| Formula | Symmetry | lab value | Functional | Result |
|---|---|---|---|---|
| LiMnAs | P4/nmm, No. 129 | density = 4.02 g/cm³ (LiMnP type, measured density) | HSE06 | computed least direct gap 1.84 eV; density 4.15 g/cm³ |
| BiHgS₂Cl | C2/m, No. 12 | - | vdW-DF3-opt2 | density 6.36 g/cm³ |
| RbNbBr₃ | P6₃/mmc, No. 194 | - | r2SCAN | volume 31 Å³ per atom |
| Te₂IBr | C2/m, No. 12 | - | r2SCAN+D4 | computed band gap 1.1 eV |